According to TASK, Mg2Hg4Se5S [P1] has a calculated minimum vertical band gap of 1.142 eV.
At the G0W0+BSE level, monoclinic C3H5AuClN [P21/m] (pressure: 0.5 GPa) shows a lowest direct exciton binding energy of 1.338 eV, a lowest bright exciton energy of 4.651 eV and a n_BSE(589 nm) of 1.853.
According to DFT-LDA, monoclinic hafnium niobium tin sulfide HfNbSnS6 [Cm] has a calculated band gap E_g of 0.00 eV.
At the OFR2 level, tetragonal CrAu2Ni intermetallic [I-4m2] (-3.6% strain applied along the [110] axis) shows a net magnetic moment μ of 0.00 μ_B/atom.
At the r²SCAN level, orthorhombic cadmium zinc telluride CdZnTe2 [Amm2] shows a cell volume per atom of 27.9 Å³ per atom.
According to MACE-MPA-0 (machine-learned potential), orthorhombic tungsten vanadium carbide WV2C [Cmcm] has a bulk modulus of 270 GPa.
At the PET-OMat-S (machine-learned potential) level, tetragonal hafnium nickel silicide HfNi2Si2 [I4/mmm] (-1.5% strain applied along the [100] axis) shows a strain energy of 1.321 meV/atom and a uniaxial stress (tension positive) of -2.075 GPa.
At the r²SCAN level, tetragonal tungsten molybdenum oxide W3MoO12 [I4mm] (-1.2% strain applied along the [100] axis) shows a median energy of optical transitions of 4.976 eV, a strain energy of 3.268 meV/atom and a uniaxial stress (tension positive) of -5.955 GPa.